Within r²SCAN with HSE06 band edges, vanadium at the Hf position in cubic W$_{2}$HfO$_{8}$ is found to have an ε(+/0) − E$_{v}$ of 2.38 eV, an E$_{c}$ − ε(+/0) of 3.06 eV and an E$_{c}$ − ε(-/2-) of 0.78 eV.
Mn$_{4}$TaZr in R3m was studied in DFT-r2SCAN, where its elastic modulus c$_{12}$ equals 0.2 GPa.
Within DFT-HSE06, FeCoMgO$_{4}$ in P4$_{1}$22 is found to have a maximum absolute site-projected moment within Fe spheres of 4.06 μB and a maximum absolute site-projected moment within O spheres of 0.20 μB.
The 197Au Mössbauer spectrum of GaZn$_{2}$Au$_{2}$Ca in P$\bar{3}$m1 was studied in DFT-r2SCAN, where its quadrupolar splitting for Au equals 1.77 mm/s, its electric field gradient (EFG) V$_{zz}$ at gold nuclei equals 16.7 ×10²¹ V/m² and its asymmetry parameter of the electric field gradient at Au equals 0.00.
antiperovskite PdMn$_{3}$N was studied in r²SCAN + spin-orbit coupling, where its orbital moment μ$_{L}$ of Mn for spins parallel to the c axis equals 0.008 μB and its manganese orbital moment m$_{orb}$ for S ∥ a equals 0.006 μB.
Within r²SCAN + spin-orbit coupling, PtRh$_{3}$Fe$_{4}$ in Pmma is found to have a magnetocrystalline anisotropy energy per unit volume of 0.55 MJ/m³, an anisotropy energy E$_{ani}$ of 0.094 meV per magnetic atom, an anisotropy field of 0.78 T, a κ (magnetic hardness) of 0.46 and a theoretical limit of the magnetic energy product (BH)_max of 629 kJ/m³.
SrNbO$_{3}$(101) grown on c-BN(100) was studied in r²SCAN+rVV10, where its smallest cross-interface atomic separation equals 1.39 Å.
AuMn in P4/mmm was studied in r²SCAN + spin-orbit coupling, where its orbital moment μ$_{L}$ of Mn for spins parallel to the c axis equals 0.011 μB and its manganese orbital moment m$_{orb}$ for S ∥ a equals -0.009 μB.
Within r²SCAN + spin-orbit coupling, RuFeMnGe in F$\bar{4}$3m is found to have a μ$_{orb}$ of Mn (spins ∥ [1 $\bar{1}$ 1]) of 0.024 μB, a μ$_{orb}$ of Fe (spins ∥ [1 $\bar{1}$ 1]) of 0.033 μB, a μ$_{orb}$ of Ge (spins ∥ [1 $\bar{1}$ 1]) of -0.003 μB, a μ$_{orb}$ of Mn (spins ∥ [110]) of 0.024 μB, a μ$_{orb}$ of Fe (spins ∥ [110]) of 0.043 μB and a μ$_{orb}$ of Ge (spins ∥ [110]) of 0.001 μB.
Within r²SCAN+rVV10, R3m NiS(11-20) on Pm-3m HfRu(110) is found to have an ideal work of separation of 2.97 J m-2, a smallest cross-interface atomic separation of 2.26 Å and a contact potential V$_{c}$ of 0.89 eV.
Within r²SCAN+rVV10 with HSE06 band edges, monolayer BiOI on HfTe2 (remark: this method failed a lab check: a barrier's change between two contacts, against spectra) is found to have an n-type barrier height of -0.048 eV.
Within r²SCAN+rVV10 with HSE06 band edges, a Bi$_{2}$Te$_{3}$(0001)/SrZnF$_{4}$(001) stack is found to have a VBO (Bi$_{2}$Te$_{3}$ relative to SrZnF$_{4}$) of 4.30 eV and a CBO (Bi$_{2}$Te$_{3}$ relative to SrZnF$_{4}$) of -3.27 eV.
single-layer Bi$_{2}$Se$_{3}$ contacted by Ir(111) was studied in r²SCAN+rVV10 with HSE06 band edges (remark: this method failed a lab check: a barrier's change between two contacts, against spectra), where its n-type barrier height equals -0.767 eV.
Within r²SCAN+U, BiMn2O2(PO4) in Pnma (at 300 K) is found to have a median heat-carrier lifetime in the most thermally conductive direction of 1.9 ps.
Within r²SCAN + spin-orbit coupling, IrNi$_{3}$Ca$_{2}$P$_{4}$ in P$\bar{4}$m2 is found to have a magnetocrystalline anisotropy energy per unit volume of -0.39 MJ/m³ and an anisotropy energy E$_{ani}$ of -0.35 meV per magnetic atom.
Ir$_{4}$Mn in I4/m was studied in r²SCAN + spin-orbit coupling, where its anisotropy energy E$_{ani}$ equals -0.76 meV per magnetic atom.
Within r²SCAN+rVV10, amorphous Sb–Se (33 at.% Sb and 67 at.% Se) (remark: this method failed its lab check; its conductivities tend to be low) is found to have a thermal conductivity at 100 K from Allen-Feldman theory of 0.138 W/(m K), a thermal conductivity at 150 K from Allen-Feldman theory of 0.147 W/(m K), a thermal conductivity at 200 K from Allen-Feldman theory of 0.150 W/(m K), a thermal conductivity at 250 K from Allen-Feldman theory of 0.152 W/(m K), a thermal conductivity at 400 K from Allen-Feldman theory of 0.154 W/(m K) and a thermal conductivity at 500 K from Allen-Feldman theory of 0.154 W/(m K).
Cr$_{5}$Mo$_{4}$ in I4/mmm was studied in r²SCAN + spin-orbit coupling, where its orbital moment μ$_{L}$ of Mo for spins parallel to the c axis equals -0.007 μB and its molybdenum orbital moment m$_{orb}$ for S ∥ a equals -0.006 μB.
Within DFT-r2SCAN, the 193Ir Mössbauer spectrum of Ir$_{2}$Fe in P$\bar{3}$m1 is found to have a quadrupolar splitting for Ir of -0.10 mm/s.
Ca(111) on a KCl(001) (rock salt type) substrate was studied in r²SCAN+rVV10, where its film–substrate separation equals 3.36 Å.
Within r²SCAN + spin-orbit coupling, V2Co3Ru in Cmmm is found to have a magnetocrystalline anisotropy energy per unit volume of 0.39 MJ/m³ and an anisotropy energy E$_{ani}$ of 0.057 meV per magnetic atom.
Within r²SCAN+rVV10, Bi$_{2}$CuLa in P4/nmm is found to have a ratio of bulk modulus to shear modulus of 2.78.
K2YNb6Cl18 in R-3 was studied in r²SCAN shifted to the HSE06 gap, where its n(589 nm) equals 2.03.
Interstitial K (K$_{\mathrm{i}}$) in TlKO$_{2}$ in R$\bar{3}$m was studied in r²SCAN with HSE06 band edges, where its ε(+/0) − E$_{v}$ equals 2.05 eV and its E$_{c}$ − ε(+/0) equals 0.03 eV.